Calculated properties

crystal & symmetry & method & plasma energy of the free electrons [eV] \\
\hline
B2 ScCu & Pm-3m & r²SCAN+rVV10, from the optical spectrum & 5.60 \\
KBa₃Bi₄O₁₂ & P-42m, tetragonal & r²SCAN+rVV10, from the optical spectrum & 3.90 \\
BaMg4Cd2 & P42/mnm & r²SCAN, from the optical spectrum & 4.27 \\
Rb3Cu5Se5 & Imm2 & r²SCAN+rVV10, from the optical spectrum & 1.86 \\